DFT results

| Crystal | Symmetry | Functional | Result | experimental value |
|---|---|---|---|---|
| Ag2PS5 | Cm | r2SCAN+rVV10 | mean net atomic charge of Ag from Bader analysis 0.51 e; mean net atomic charge of P from Bader analysis 1.53 e; mean net atomic charge of S from Bader analysis -0.51 e | - |
| Mg2V4O9 | C2/c, No. 15 | r2SCAN+U | mass per unit volume 4.42 g/cc | - |
| La2CoFeO6 | Fm-3m, No. 225 | r2SCAN+U | Néel temperature T_N 57 K; mean-field critical temperature 94 K; T_CW 44 K; energy span of the magnon dispersion 13 meV; fastest spin-wave speed 3.9 km/s; spin-wave velocity along the slowest direction 1.7 km/s | - |
| Sc2FeIn8 | P4/mmm | r²SCAN | bare plasma frequency ω_pl 3.18 eV; RMS Fermi velocity 4.66 ×10⁵ m/s; ρ_0 × λ 24.9 ×10⁻¹⁶ Ω m²; ω_p,min 3.05 eV; maximum Drude plasma frequency 3.43 eV; ρ × λ (best axis) 21.6 ×10⁻¹⁶ Ω m² | - |
| Y4PdCu3 | Pmm2, No. 25 | r²SCAN | average atomic basin volume of yttrium from Bader analysis 17.4 Å³; average atomic basin volume of palladium from Bader analysis 28.9 Å³; average atomic basin volume of copper from Bader analysis 25.2 Å³ | - |
| Y6ZnGa2 | Immm, No. 71 | r²SCAN | product of resistivity and electron mean free path along the least favourable axis 63.5 ×10⁻¹⁶ Ω m² | - |
| TlSmMo2O8 | P4/nnc, No. 126 | r²SCAN | mean net atomic charge of Tl from Bader analysis 0.83 e; mean net atomic charge of Sm from Bader analysis 2.34 e; mean net atomic charge of Mo from Bader analysis 2.73 e; mean net atomic charge of O from Bader analysis -1.08 e | - |
| La3Pt2Zn2Ge4 | Immm | r²SCAN | unscreened free-carrier plasma energy ħω_p 2.96 eV; unscreened plasma energy (minimum over polarisation directions) 2.33 eV; lowest volume plasmon energy E_p 13.31 eV; percentage of solar radiation absorbed by an opaque slab 50 %; luminous transmittance of a 10 nm thick film 24 %; width of the photon-energy range with hyperbolic dispersion 0.00 eV | - |
| CuZnTe2 | I-42d, No. 122 | r2SCAN+rVV10 | CIE 1976 lightness 34; CIE a* 3; CIE b* -23; CIELAB chroma C* 23 | - |
| ordered Hf0.25Ti0.75Mn | P4/mmm, No. 123 | r2SCAN + SOC | MAE per unit volume 4.34 MJ/m³; E_MAE 0.84 meV per magnetic atom; anisotropy field 18 T; κ (magnetic hardness) 3.89; theoretical limit of the magnetic energy product (BH)_max 72 kJ/m³; spin magnetization 0.60 T | - |
| Cr3Ge | Pm-3n, No. 223 | r²SCAN | shear elastic modulus 105 GPa; Young's modulus E 214 GPa; Poisson ratio (ν) 0.02; mass per unit volume 7.43 g/cc; bulk modulus 73.8 GPa; elastic anisotropy index Aᵁ 0.02 | density = 7.68 g/cm³ (cubic) |
| VW3Cr2 | P4/mmm, No. 123 | r²SCAN | Cr quadrupolar coupling constant C_Q (absolute value) 2.31 MHz; highest ν_NQR(Cr) 1.16 MHz | - |